Simulation summary

Formula, Case, Method, Remark, Length of the new Ge-Cl bond in the product [Å]
"Si0.5Ge0.5(100)-(2×1), with one H on each dimer atom", "reaction Ge-H* + SiCl4 → Ge-Cl* + SiHCl3, 1.22 nm² cell", r²SCAN+rVV10, one random arrangement of the alloy, 2.19